Simulation summary

[RPBE] PtAl2 (space group Fm-3m), fluorite-type structure, in uniaxial strain normal to (100), lateral lattice held: true tensile stress at 1.2% strain = 1.90 GPa, true tensile stress at 3% strain = 4.50 GPa, true tensile stress at 6% strain = 8.34 GPa, true tensile stress at 9% strain = 11.6 GPa, true tensile stress at 12% strain = 14.4 GPa, true tensile stress at 15% strain = 16.8 GPa
[RPBE] Ni-Al compound Ni2Al3 (space group #164), D5_13, tensile loading in the [10-10] direction under uniaxial stress: true tensile stress at 1% strain = 1.93 GPa, true tensile stress at 2.5% strain = 4.55 GPa, true tensile stress at 5% strain = 8.32 GPa, true tensile stress at 7.5% strain = 11.3 GPa, true tensile stress at 10% strain = 13.5 GPa, true tensile stress at 12.5% strain = 15.1 GPa
[DFT (r2SCAN)] GaAs (space group F-43m), ordered alloy with Sn on 1 of 8 Ga sites, neutral Ga7SnAs8 cell of symmetry F-43m, in tension along [111], other stresses relaxed: true tensile stress at 1% strain = 0.65 GPa, true tensile stress at 2.5% strain = 1.99 GPa, true tensile stress at 5% strain = 4.32 GPa, true tensile stress at 7.5% strain = 6.59 GPa, true tensile stress at 10% strain = 8.52 GPa, true tensile stress at 12.5% strain = 9.96 GPa
[DFT (PBEsol)] RhAl (space group Pm-3m), in tension along [100], other stresses relaxed (remark: past the first instability in r2SCAN): true tensile stress at 42.5% strain = 39.8 GPa, true tensile stress at 45% strain = 41.3 GPa, true tensile stress at 47.5% strain = 42.5 GPa, true tensile stress at 50% strain = 43.3 GPa, true tensile stress at 52.5% strain = 43.7 GPa, true tensile stress at 55% strain = 43.9 GPa
[RPBE] NiSi (nickel monosilicide) (space group #62), structure type MnP, lattice parameters b < a < c, loaded normal to (010) under uniaxial strain conditions, zero lateral strain (remark: not well converged with the k-mesh, so an early peak may not be real; past the first instability in r2SCAN): true tensile stress at 37% strain = 30.4 GPa, true tensile stress at 39% strain = 29.8 GPa
[DFT (r2SCAN)] Cu-Zn compound CuZn (space group #221), under uniaxial tension along [111], all other stress components relaxed (remark: past the first instability in r2SCAN): true tensile stress at 5% strain = 9.14 GPa, true tensile stress at 7.5% strain = 12.0 GPa, true tensile stress at 10% strain = 13.7 GPa, true tensile stress at 12.5% strain = 15.4 GPa, true tensile stress at 15% strain = 16.0 GPa, true tensile stress at 17.5% strain = 16.4 GPa
[DFT (r2SCAN)] TiN (titanium nitride) (space group #225), ordered alloy with Si substituting for 1 of 8 Ti atoms, neutral Ti7SiN8 cell of symmetry Fm-3m, in tension along [100], other stresses relaxed (remark: past the peak, where the crystal may have given way): true tensile stress at 14.1% strain = 27.2 GPa
[DFT (r2SCAN)] Co (cobalt) (space group #225), under uniaxial tension along [111], all other stress components relaxed (remark: past the first instability in PBEsol): true tensile stress at 12.5% strain = 33.9 GPa, true tensile stress at 15% strain = 36.3 GPa, true tensile stress at 17.5% strain = 35.7 GPa, true tensile stress at 20% strain = 35.5 GPa